Simulation summary

[transition-state theory on r2SCAN+rVV10] a-SiCN:H with 39 at.% H (modeled as Si36N22C28H54), reaction Si-N + H2O → Si-OH + H-N of one molecule with one Si-N bond, for one typical Si–N bond of length 1.77 Å, Si bound to 1 N and 3 C, departing N bound to 3 Si, Si–N–Si angles of 113° and 119° to this bond (remark: not checked against measurements; the glass is a bond-switching model; no tunnelling or back reaction): log10 of the prefactor in s⁻¹ (including the zero-point term, 900 °C) = 11.4